Calculations on orthorhombic Mg₂In₄AlZnSn₄ in I222, no. 23 ((010) in-plane biaxial strain of -1.5%) with PBEsol yield a mean density of states in a window of roughly ±0.4 eV centred on EF of 0.372 states/eV per atom and an average in-plane stress (tensile positive) of -1.545 GPa. With TM, we obtain for Pb2TeSe in P4mm a mean density of states in a window of roughly ±0.4 eV centred on EF of 0.295 states/eV per atom.